compound	case	method	remark	result
shorted FeCAP made of (111)-oriented Pca21 ZrO2 and Ru(0001) electrodes	6 cation planes thick, hcp Ru strained to fit the film, abrupt single-domain model, polarization counted from cubic fluorite, with 1/2 H added for each outermost cation at its top interface	TASK on r2SCAN+rVV10 geometries	not checked against measurements	average electron barrier of the two contacts, poled up minus poled down -0.14 eV
a shorted capacitor of wurtzite Al0.67Sc0.33N (0001) between Mo(110) electrodes	8 cation planes thick, ordered alloy with zigzag chains of the rarer cation, bcc Mo strained to fit the film, single domain, with Mg in place of all the outermost cations at its top interface	RPBE on r2SCAN+rVV10 geometries	not checked against measurements; an interface reacted	average electron barrier of the two contacts, poled up minus poled down -0.52 eV; energy asymmetry between the polar states, E(P_up) − E(P_down) 0.82 J m⁻²
shorted FeCAP made of (001)-oriented Pca21 ZrO2 and Mo(110) electrodes	8 cation planes thick, bcc Mo strained to fit the film, abrupt single-domain model, polarization counted from cubic fluorite, with 1/2 H added for each outermost cation at its top interface	r2SCAN+rVV10	not checked against measurements	average electron barrier of the two contacts, poled up minus poled down -0.11 eV; energy asymmetry between the polar states, E(P_up) − E(P_down) -0.13 J m⁻²; bias V_TE on the top electrode for degenerate ±P states (linear approximation) 0.12 V
a shorted capacitor of polar (Pca21) Hf0.5Zr0.5O2 (111) between Pt(111) electrodes	6 cation planes thick, ordered alloy, fcc Pt strained to fit the film, abrupt single-domain model, polarization counted from cubic fluorite, with Nb in place of all the outermost cations and 1/2 O added for each outermost cation at its top interface	TASK on r2SCAN+rVV10 geometries	not checked against measurements; an electrode reconstructed; rough, as the potential in the film isn't linear	average electron barrier of the two contacts, poled up minus poled down 0.09 eV
a shorted capacitor of polar (Pca21) Hf0.5Zr0.5O2 (001) between Ta-ended TaN(111) electrodes	8 cation planes thick, ordered alloy, rock-salt TaN strained to fit the film, abrupt single-domain model, polarization counted from cubic fluorite, with 1/2 O removed and 1/2 N added for each outermost cation at its top interface	RPBE on r2SCAN+rVV10 geometries	not checked against measurements; an electrode reconstructed; a band edge is near the Fermi level in r2SCAN+rVV10, so carriers may spill into the film; electrons in the film probably pin an interface's barrier	average electron barrier of the two contacts, poled up minus poled down -0.95 eV